Calculated properties

With PBE, we obtain for YGaSc2Al2N6 in C2, #5 (external pressure of 4 GPa) a mean electron mass of 0.41 m_e.